PBE predicts that orthorhombic PtSi [Pnma] (+2% uniaxial strain along [010], other dimensions held) has a DOS near E_F (about ±0.2 eV) of 0.240 states/eV per atom, an elastic strain energy of 4.809 meV/atom and a uniaxial stress (+ tensile, − compressive) of 4.902 GPa.

PBEsol predicts that LaFeO3 [No. 167] has a DOS near E_F (about ±0.2 eV) of 0.549 states/eV per atom, a spin polarisation of the electronic states near the Fermi level of -63.88 %, a highest spin moment of any atom of 2.551 Bohr magnetons and a relative total energy (Pm-3m phase taken as zero) of -13.88 meV/atom. In experiments on LaFeO3 (Pnma), the ordered moment is 4.6 μB (for Fe).

PBEsol gives GeSb2Te4 [No. 166] (remark: doubtful) a DOS near E_F (about ±0.2 eV) of 0.322 states/eV per atom.

PBEsol predicts that NaLiTi2O4 [No. 12] ((001) in-plane biaxial strain of +1%) has a DOS near E_F (about ±0.2 eV) of 0.447 states/eV per atom, an elastic strain energy of 1.533 meV/atom and an average in-plane stress (σ_xx + σ_yy)/2 (tensile > 0) of 2.829 GPa.

r2SCAN predicts that PtCoB2 [No. 119] ((001) biaxial strain, ε_∥ = +1.5%, ε_⊥ = 0) has a DOS near E_F (about ±0.2 eV) of 0.262 states/eV per atom.

revTPSS gives Cu4As2Se [No. 187] a DOS near E_F (about ±0.2 eV) of 0.586 states/eV per atom.

PW91 predicts that CuAl2 [Fm-3m] (on the lattice of PtAl2) has a DOS near E_F (about ±0.2 eV) of 0.313 states/eV per atom and an average band velocity magnitude at E_F of 10.87 10⁵ m/s.

PBE gives Mg2Zn [P-6m2] a DOS near E_F (about ±0.2 eV) of 0.371 states/eV per atom.

PBEsol predicts that TiHfCN [No. 160] has a DOS near E_F (about ±0.2 eV) of 0.294 states/eV per atom and an average band velocity magnitude at E_F of 6.726 10⁵ m/s.

LDA (VWN) predicts that TaAl2 [No. 180] has a DOS near E_F (about ±0.2 eV) of 0.700 states/eV per atom.

r2SCAN gives NbMoN2 [No. 164] (under uniaxial strain of +2% in the [0001] direction) a DOS near E_F (about ±0.2 eV) of 0.400 states/eV per atom.

PBE predicts that ZnCNi3 [Pm-3m] (+3% biaxial strain in the (001) plane) has a DOS near E_F (about ±0.2 eV) of 0.831 states/eV per atom and an elastic strain energy of 20.02 meV/atom.

r2SCAN predicts that MgAl2 [Cmcm] (on the lattice of InAl2) has a DOS near E_F (about ±0.2 eV) of 0.376 states/eV per atom.

LDA gives MoTi2Se6 [No. 12] a DOS near E_F (about ±0.2 eV) of 0.646 states/eV per atom.

LDA predicts that VSnPtSe6 [No. 156] ((0001) in-plane biaxial strain of +2%) has a DOS near E_F (about ±0.2 eV) of 0.434 states/eV per atom, a spin polarisation of the electronic states near the Fermi level of 71.50 % and a highest spin moment of any atom of 1.389 Bohr magnetons.

rVV10 predicts that Mn3Co3Pt2 [No. 99] ((001) in-plane biaxial strain of +1%) (remark: not the ground state) has a DOS near E_F (about ±0.2 eV) of 1.141 states/eV per atom, a spin polarisation of the electronic states near the Fermi level of -32.61 % and a highest spin moment of any atom of 3.399 Bohr magnetons.

r2SCAN predicts that CaMnFeP2 [No. 119] ((001) in-plane biaxial strain of -2%) has a DOS near E_F (about ±0.2 eV) of 0.838 states/eV per atom.

r2SCAN predicts that PtNi3GeSi3 [No. 6] (under uniaxial strain of -3% in the [001] direction) has a DOS near E_F (about ±0.2 eV) of 0.267 states/eV per atom, an elastic strain energy of 6.089 meV/atom and a uniaxial stress (+ tensile, − compressive) of -4.928 GPa.

PBE+SOC gives β-Sn [I41/amd] (-1.5% biaxial strain in the (001) plane) a DOS near E_F (about ±0.2 eV) of 0.481 states/eV per atom and an average band velocity magnitude at E_F of 12.14 10⁵ m/s.

LDA predicts that AlMo [No. 65] has a DOS near E_F (about ±0.2 eV) of 0.586 states/eV per atom.

LDA gives CoNiGeSi [No. 4] (under uniaxial strain of -2.4% in the [100] direction) a DOS near E_F (about ±0.2 eV) of 0.479 states/eV per atom.

r2SCAN gives Hg3S2Se [No. 164] (with the lattice vectors of Pb3S2Se) a DOS near E_F (about ±0.2 eV) of 0.471 states/eV per atom.

r2SCAN gives In2Mn2N3Cl3 [No. 187] a DOS near E_F (about ±0.2 eV) of 0.128 states/eV per atom, a spin polarisation of the electronic states near the Fermi level of 37.25 % and a highest spin moment of any atom of 3.806 Bohr magnetons.

SCAN predicts that FePd [No. 221] (remark: not the ground state) has a DOS near E_F (about ±0.2 eV) of 1.004 states/eV per atom, an average band velocity magnitude at E_F of 3.619 10⁵ m/s, a spin polarisation of the electronic states near the Fermi level of -72.81 % and a highest spin moment of any atom of 3.253 Bohr magnetons. Experimentally, FePd (P4/mmm) has an ordered moment of 2.9 μB (for Fe, neutron diffraction).